compound  space group  case  functional  calculated band gap [eV]
orthorhombic AlKO2  -  -0.8% biaxial strain in the (001) plane  PBEsol  4.19
TiCuB  P-3m1  -1.5% biaxial strain in the (0001) plane  LDA  0.00
Hf2Cr3Fe intermetallic  R-3m, rhombohedral  -  PBEsol  0.00
magnesium mercury telluride MgHgTe2  Pmn2_1, orthorhombic  +1.5% uniaxial strain along [010]  TPSSh  1.26